DFT results

crystal & system & theory & remark & energy relative to 0.667 rock-salt MgO + 0.333 wurtzite BeO [meV per formula unit] \\
\hline
B1-MgO/B1-BeO (001) superlattice & 4:2 cation layers per repeat, no external stress & r2SCAN+rVV10 & not checked against measurements; the rock-salt cell is probably only metastable & 261.1 \\